{"compound": "Al5 P4 Sb1", "space_group": "I-4", "method": "TPSS", "formation enthalpy [eV/atom]": -0.52}
{"compound": "wolframite-type magnesium molybdate", "space_group": "P2/c", "measured": "MgMoO4 (C2/m): formation enthalpy = -1401.2 kJ/mol (298 K)", "method": "r2SCAN+rVV10", "formation enthalpy [eV/atom]": -2.53}
{"compound": "Cd5 S4 Te1", "space_group": "R3m", "method": "r2SCAN meta-GGA", "formation enthalpy [eV/atom]": -0.74}
{"compound": "TaWV2C4", "space_group": "P3m1", "method": "HSE06 hybrid DFT", "remark": "doubtful: it includes the strain energy of another functional's geometry", "formation enthalpy [eV/atom]": -0.16}
{"compound": "Au2 In1 Sb1", "space_group": "Pm", "method": "rMS-RPBEl", "formation enthalpy [eV/atom]": -0.16}
{"compound": "Ba2 Cu1 Ga2 Zn1", "space_group": "P-6m2", "method": "TM", "remark": "doubtful: it includes the strain energy of another functional's geometry", "formation enthalpy [eV/atom]": -0.18}
{"compound": "Bi4 Ge1 Sn1 Zn2", "space_group": "I-4", "method": "r2SCAN meta-GGA", "formation enthalpy [eV/atom]": 0.09}
{"compound": "CaCd2Zn2Te5", "space_group": "Imm2", "method": "DFT-LDA", "formation enthalpy [eV/atom]": -0.56}
{"compound": "Al2 As3 Ga1", "space_group": "R3", "method": "r2SCAN+D3(BJ)", "formation enthalpy [eV/atom]": -0.54}
{"compound": "As2 Ba1 Sc2", "space_group": "I4/mmm", "method": "OFR2", "formation enthalpy [eV/atom]": -1.16}
{"compound": "sodium antimony disulfide", "space_group": "Pm", "method": "DFT-LDA", "remark": "doubtful: it includes the strain energy of another functional's geometry", "formation enthalpy [eV/atom]": -0.75}
{"compound": "lithium niobite", "space_group": "R3m", "method": "DFT (PBEsol)", "formation enthalpy [eV/atom]": -2.51}
{"compound": "Al1 Cu2 Mg2", "space_group": "Immm", "method": "r2SCAN meta-GGA", "formation enthalpy [eV/atom]": -0.15}
{"compound": "Ir1 W7", "space_group": "Pm-3", "method": "DFT (PBEsol)", "formation enthalpy [eV/atom]": 0.01}
{"compound": "B6 Ta2 W1", "space_group": "R-3m", "method": "r2SCAN+rVV10", "formation enthalpy [eV/atom]": -0.48}
{"compound": "vanadium tetraphosphide", "space_group": "C2/m", "method": "PET-OMat-S (machine-learned potential)", "formation enthalpy [eV/atom]": -0.33}